Simulation summary

At the HSE06 on r2SCAN geometries level, an O vacancy (charge +1; the missing O was bonded to 1 In, 1 Ga and 2 Zn; nearest metals Zn at 1.9 Å, Zn at 1.9 Å, In at 2.2 Å, Ga at 2.9 Å and Ga at 3.6 Å) in amorphous In-Ga-Zn oxide (In:Ga:Zn = 1:1:2) (remark: not checked against measurements; a learned potential made the glass; it may ionize in a larger cell; this form is never the stable one in HSE06) shows a second-moment width √M_2 of the full In, Ga and H ESR hyperfine envelope of 26.3 mT, a second-moment width √M_2 of the full In, Ga and H ESR hyperfine envelope omitting the nucleus with the largest share of M_2 of 15.1 mT and a spin participation ratio (as a fraction of a cell of about 160 atoms) of 0.061.

According to r2SCAN meta-GGA, Cl on O's site in amorphous Ga-Zn oxide (Ga:Zn = 1:1) (charge -1, as a chloride ion, with two electrons trapped near it, with Cl bonded to Ga at 2.26 Å, Ga at 2.37 Å, Zn at 2.83 Å) (remark: a learned potential made the glass; in a larger cell the conduction band may take its electrons) has an ω_max of the defect (harmonic, host fixed) of 284 cm-1 and a Bader partial charge on that chlorine of -0.61 e.

According to PBEsol (partly with r2SCAN force constants) + T-matrix and Boltzmann transport, Ta on a lattice site (Ta_Ge) in Ge (charge -1, 2 unpaired electrons, no free-carrier scattering, 1e20 defects/cm³) (remark: the same calculation in r2SCAN missed its lab check on dopants that give free carriers; leaves out scattering by the defect's spin or reorientation; from a small supercell, whose images affect the defect strongly; the host's gap nearly or wholly closes in this functional; sensitive to a small gap between the defect's levels) has a lattice thermal conductivity κ_L at 300 K for a boundary mean free path of 20 nm of 5.37 W/(m K), a lattice thermal conductivity κ_L at 300 K for a boundary mean free path of 100 nm of 9.34 W/(m K) and a lattice thermal conductivity κ_L at 300 K for a boundary mean free path of 1000 nm of 14.7 W/(m K).

According to r2SCAN meta-GGA, an O atom (bonded to 1 In, 1 Ga and 1 Zn; 2.70 Å from the defect) at an O vacancy holding one H (charge +1; as H on metal; the missing O was bonded to 2 Ga and 1 Zn; nearest metals Ga at 2.0 Å, Ga at 2.0 Å, Zn at 2.9 Å, Ga at 3.2 Å and Ga at 3.3 Å) in amorphous phase of In-Ga-Zn-O with 1:3:2 cation stoichiometry (remark: not checked against measurements; a learned potential made the glass; without the cell's charged background, about 0.2 eV higher per unit of positive charge; with the core hole its sign may differ) has an O 1s binding energy shift without final-state effects, relative to the O average in the defect-free film of 0.18 eV and an initial-state ΔBE(O 1s) vs. the same atom without the defect of 0.23 eV.

At the rev-vdW-DF2 level, Si2H6 adsorbed at the (011) face of IrSi with Si termination (axis convention b < a < c) (remark: this method missed its lab check on binding energies; some starts fell apart, so it may be short-lived) shows a harmonic-oscillator adsorption free energy at 10 Pa, 200 °C of 0.66 eV, a harmonic-oscillator adsorption free energy at 10 Pa, 300 °C of 0.88 eV and a harmonic-oscillator adsorption free energy at 10 Pa, 400 °C of 1.11 eV.

According to DD-PBE0 on HSE06 geometries, the N–B complex (N_C–B_C) in 4H-SiC (4H polytype, charge +1, spin 1/2, on the hexagonal site of C and the quasi-cubic site of C, about C1 symmetry, nucleus: Si with 3 C at 1.89 to 1.90 Å and 1 B at 1.92 Å, 1.92 Å from the atom with the most spin) has a Voronoi atomic spin population ρ of 0.004 electrons.

At the harmonic transition-state theory on rev-vdW-DF2 level, the reaction Ir(CH2CHCCH2)* → Ir* + CH2CHCCH2* on Ir(111) (remark: this method missed its lab check on barriers) shows a log10 k_fwd (s⁻¹) at 200 °C of 7.4, a log10 k_fwd (s⁻¹) at 300 °C of 8.3, a log10 k_fwd (s⁻¹) at 400 °C of 8.9 and a log10 k_b (s⁻¹ per site, unit coverages) at 300 °C of 8.1.

According to r2SCAN-D4//ωB97X-D3(BJ), gaseous EtC≡CEt (name: 3-hexyne) has an IE_ad of 8.69 eV.

At the harmonic transition-state theory on optB88-vdW//rev-vdW-DF2 level, Hf(HN(CH3)2)(NH)* → Hf(NH)* + HN(CH3)2* over the Hf/N-terminated HfN (100) surface (remark: the same calculation in rev-vdW-DF2 missed its lab check on barriers; the program warned about an electronic state) shows a log10 k_fwd (s⁻¹) at 200 °C of 4.2, a log10 k_fwd (s⁻¹) at 300 °C of 5.7, a log10 k_fwd (s⁻¹) at 400 °C of 6.7 and a log10 k_b (s⁻¹ per site, unit coverages) at 300 °C of 6.6.

According to rev-vdW-DF2//r2SCAN+rVV10, TiCl4/InP(110), clean surface (coverage 0.68 per nm², intact) (remark: the same calculation in r2SCAN+rVV10 missed its lab check) has an adsorption energy E_ads (negative = exothermic) of -1.01 eV.

At the PBEsol on r2SCAN+rVV10 geometries level, Ge-doped rutile TiO2 (1 Ge replacing Ti in 8 formula units) ((101) film clamped to the lattice of SnO2, space group P1, the ideal rutile cell's axes) (remark: this method missed its lab check) shows an aa component of the electronic dielectric tensor of 6.00, an optical dielectric constant along the b axis of 6.03 and a high-frequency relative permittivity parallel to the c axis of 7.73.

According to RPBE//rev-vdW-DF2, the reaction Rh(CH2CHCHCH)(Cp)* → Rh(Cp)* + CH2CHCHCH* on Rh(111) has an E_TS − E_IS, with the adsorbed reactant as initial state of 0.16 eV.